Calculated properties

PtV (P4/mmm)
functional: PBEsol
density of states within about 0.4 eV of the Fermi energy: 0.825 states/eV per atom

SrCr₂SiO₆ (Cc)
functional: PBE+U
unit-cell parameter a: 10.71 Å
b-axis length: 9.115 Å
c: 5.386 Å
β (conventional cell): 107.2 °

ZrSiC₂ (R3m), -0.8% strain applied along the [0001] axis
functional: PBEsol
average volume per atom: 13.1 Å³/atom

WN (I4/mmm), +2.4% biaxial strain in the (001) plane, other dimensions held
functional: LAK
density of states within about 0.2 eV of the Fermi energy: 0.527 states/eV per atom